Crystal, Symmetry, Case, Theory, Remark, Result, experimental value
Rb2Pd3Se4, Fddd, Pd interstitial, r2SCAN+rVV10 with HSE06 band edges, further charges may be stable, donor level (1+/0) above E_v 0.18 eV; donor level (1+/0) below E_c 1.45 eV, -
rock-salt SrO, Fm-3m, "(210) surface, ending in half a plane of SrO over SrO, from the bulk band edges", HSE06, -, electron affinity (EA) -0.27 eV, SrO (Fm-3m): electron affinity 1 eV
RbLaW2O8, C2/m, "O vacancy, site 4i at 0.49 0 0.65", r2SCAN with HSE06 band edges, -, double donor level (2+/1+) above E_v 3.03 eV; double donor level (2+/1+) below E_c 2.17 eV; donor level (1+/0) above E_v 3.33 eV; donor level (1+/0) below E_c 1.86 eV; acceptor level (0/1-) above E_v 4.54 eV; acceptor level (0/1-) below E_c 0.66 eV, -
perovskite Mn2CrSbO6, -, -, r2SCAN+U, -, heat of formation -2.00 eV atom⁻¹, -